With r²SCAN on HSE06 geometries, we obtain for a bismuth substitutional on titanium (Bi_Ti) in anatase (TiO2) (charge 0, spin 1/2, about D2d symmetry, nucleus: Ti with 6 O at 1.88 to 1.99 Å, 6.19 Å from the atom with the most spin, mean of 4 alike) (remark: this charge is never the stable one) a C_Q(⁴⁷Ti) of -10.4 MHz and a net spin within the atom's Voronoi cell of 0.003 electrons.
With r²SCAN on HSE06 geometries, we obtain for a pair made of a phosphorus substitutional on silicon and a titanium substitutional on hafnium (P_Si–Ti_Hf) in hafnon (HfSiO4) (charge 0, spin 1/2, about C2v symmetry, nucleus: Ti with 8 O at 2.08 to 2.63 Å, part of the defect and with the most spin) (remark: not checked against measurements) a C_Q(⁴⁷Ti) of -43.0 MHz.
With PBEsol on HSE06 geometries, we obtain for a chromium substitutional on titanium (Cr_Ti) in antiferrodistortive TiSrO3 (charge -1, spin 3/2, about C1 symmetry, nucleus: Ti with 6 O at 1.86 to 2.05 Å, 3.84 Å from the atom with the most spin, mean of 3 alike) (remark: not checked against measurements; some of the distortion may be the host's own; its structure isn't quite that of the measured centre) a C_Q(⁴⁷Ti) of 3.53 MHz.